| Formula | System | Theory | Remark | Ga 2p3/2 binding energy shift relative to the substrate peak [eV] | Initial-state contribution to the Ga 2p3/2 core-level shift relative to the substrate peak [eV] | Screening component of the substrate-referenced gallium 2p3/2 binding-energy shift [eV] |
|---|---|---|---|---|---|---|
| pristine β-Ga2O3(010) | surface Ga atom (bonded to 3 O, and to I of the adsorbate; 0.2 Å above the adsorbate-free surface's top heavy atom) beside reacted SiH2I2 (split into SiH2 (on O) and 2 × I (on Ga)), adsorbed at an areal density of 0.73/nm² | r2SCAN ΔSCF on r2SCAN+rVV10 geometries | its lab check passed, but had no case like this; the surface is metastable, as it has a lower form; other products may be lower | -0.25 | 0.07 | -0.32 |